Crystal, Space group, Method, Calculated E_gap [eV], measured
CsNF6, R-3m, HSE06, 4.54, -
Ba4 Hf1 O12 Ti3, "Cm, No. 8", r2SCANh, 3.80, -
Bi1 F6 Na1 Tl2, "C2/m, No. 12", HSE06, 5.20, -
La1 Lu1 O3, "R3c, No. 161", PBE0, 6.51, "La1 Lu1 O3 (perovskite, Pnma): optical gap 5.6 eV"
YFeCo4, P6/mmm, r2SCAN, 0.00, -
Ba4 Fe4 O11, "Amm2, No. 38", r2SCAN, 0.77, -
Ba2RuCl6, Fm-3m, HSE06, 3.12, -
cubic RbPbCl3, -, PBE, 2.19, -
Tl2PbSnSe4, C2, r2SCAN+rVV10, 0.89, -
B2 Ge1 Mg1 O6, "C2/c, No. 15", HSE06, 6.30, -
Al2 Ge1 Mg1 O6, "R3, No. 146", an optimally tuned hybrid with spin-orbit coupling, 7.80, -
As2 Zn3, "P4_2/nmc, No. 137", HSE06, 0.31, As2 Zn3 (phase not stated): band gap 0.9 eV
cubic K2Sn2O3, -, r2SCAN, 1.50, -
Ag3 F18 Lu5, "P-6, No. 174", HSE06, 4.94, -
Ba1 Fe4 O7, "P1, No. 1", r2SCAN+U, 2.23, -
Ga1 Rh3, "P6_3/mmc, No. 194", PBE, 0.00, -
P1 Ti1, "P6_3/mmc, No. 194", HSE06, 0.00, -
NaPt4Ga2, P42/mnm, r2SCAN, 0.00, -
yellow-phase RbSnI3, -, HSE06, 2.58, -
double perovskite Sr2ScTaO6, "P2_1/c, No. 14", HSE06, 5.14, -
Sc1 Si1 Th1, "I4/mmm, No. 139", r2SCAN, 0.00, -
V2OsIr2Zn, P-4m2, r2SCAN, 0.00, -
Cl3 La1 Te2 Th1, "P4/nmm, No. 129", HSE06, 0.73, -
Bi1 K2 Sc1 Te4, "R-3m, No. 166", HSE06 with spin-orbit coupling, 0.80, -